{"formula": "clean copper (111) versus OH-terminated amorphous SiO2 (4.1 OH/nm²)", "case": "initial uptake of tetraisopropoxohafnium with no inhibitor, precursor partial pressure 10 Pa", "xc": "transition-state theory on optB88-vdW//r2SCAN+rVV10 (no better than guessing on published processes)", "remark": "r2SCAN+rVV10 missed its lab check on sticking probabilities; first steps on ideal surfaces, not a film's selectivity; one patch of a glass that a learned potential made; the limits are for a further step that takes 1 s or no time; the slab has a lower form; this approach missed its lab check on selectivity; uptake on Cu(111) may be too high", "lower limit of log10 of the uptake rate on Cu(111) over that on SiO2 (250 °C)": -1.0, "lower limit of log10 of the uptake rate on Cu(111) over that on SiO2 (350 °C)": -2.1, "upper limit of log10 of the uptake rate on Cu(111) over that on SiO2 (250 °C)": 0.0, "upper limit of log10 of the uptake rate on Cu(111) over that on SiO2 (350 °C)": -0.1}